First-principles data

compound, symmetry, method, result
monoclinic Cs3(HPO4)(H2PO4), "Cm, No. 8", DFT (r2SCAN), E_hull 0.0 meV/atom; cohesive energy (E_coh) 4.50 eV per atom; density 3.74 g/cm³
monoclinic Gd(SO4)Cl, "P21/c, No. 14", DFT (r2SCAN), stiffness coefficient c44 31.2 GPa; stiffness coefficient c55 21.1 GPa; stiffness coefficient c66 24.5 GPa; stiffness coefficient c15 2.4 GPa; stiffness coefficient c25 -6.0 GPa; stiffness coefficient c35 -16.2 GPa
Ta2VMo, Fm-3m, DFT (r2SCAN), Drude plasma energy ħΩ_p 4.98 eV; root-mean-square Fermi velocity 4.47 ×10⁵ m/s; product of resistivity and mean free path 9.96 ×10⁻¹⁶ Ω m²
tetragonal La2YAs3, "I4/mmm, No. 139", r2SCAN+rVV10, "solar absorptance αs (opaque) 64 %; visible transmittance T_vis at a film thickness of 10 nm 45 %; hyperbolic bandwidth 0.00 eV; mean ε2 over 800–2500 nm (interband only, no Drude term) 8.9"
YbGa4, C2/m, DFT (r2SCAN), smallest gallium–gallium separation d_min 2.43 Å; closest Yb–Ga contact distance 3.18 Å
monoclinic MnPd6Ag3, "P21/m, No. 11", DFT (r2SCAN), N(EF) 0.39 per eV per atom
monoclinic C20H14OS, "P21/m, No. 11", r2SCAN+rVV10, electron effective mass along [010] 6.3 m_e; electron m* at 7° relative to the a axis 9.8 m_e; effective electron mass at 7° to the ab-plane normal 44 m_e
NbFe2Pt9, P4/mmm, DFT (r2SCAN), compression modulus 253 GPa
tetragonal Pd6As, "P4/mmm, No. 123", DFT (r2SCAN), volume 16 Å^3/atom
rhombohedral K2AgIrCl6, "R-3, No. 148", r2SCAN+rVV10, closest Ir–Cl contact distance 2.36 Å; closest Ag–Cl contact distance 2.67 Å; closest K–Cl contact distance 3.10 Å
orthorhombic PuBr3Cl, "Imma, No. 74", r2SCAN+rVV10, volume 33 Å^3/atom
orthorhombic MgTi2, "Cmcm, No. 63", DFT (r2SCAN), average volume of magnesium atoms by Bader partitioning 8.4 Å3; average volume of titanium atoms by Bader partitioning 24.0 Å3
trigonal TiCr3Ge2C2, "P3m1, No. 156", DFT (r2SCAN), Ge 4p orbital occupancy per atom 2.8; normalized first moment of the occupied Ge 4p projected density of states about EF -3.58 eV; C 2p orbital occupancy per atom 3.3; normalized first moment of the occupied C 2p projected density of states about EF -4.41 eV
TiRuC, P-62m, DFT (r2SCAN), partial DOS of Ti 3d states at EF per eV and Ti atom 0.84; partial DOS of Ru 4d states at EF per eV and Ru atom 0.69; partial DOS of C 2p states at EF per eV and C atom 0.16
orthorhombic FeAlO3, "Pnma, No. 62", r2SCAN+U, largest spin magnetic moment in an atom-centered sphere 3.91 Bohr magnetons; average spin splitting in the highest 1 eV of occupied states 0.039 eV; average spin splitting in the lowest 1 eV of unoccupied states 0.016 eV; ΔE (lowest non-altermagnetic order minus lowest altermagnetic order) 5.7 meV per magnetic atom
orthorhombic MgGaSnS4, "Imma, No. 74", DFT (r2SCAN), stiffness coefficient c44 41.7 GPa; stiffness coefficient c55 30.6 GPa; stiffness coefficient c66 23.9 GPa